crystal	space group	theory	atomic volume [Å3/atom]
FeCd2OCl5	P2/m	r²SCAN+U	27.4